DFT results

crystal & symmetry & theory & E_f [eV atom⁻¹] \\
\hline
Si5GeC4 & Imm2, No. 44 & PBEsol & -0.01 \\
GeSnO4 & P2_1/c, No. 14 & r2SCAN & -1.85 \\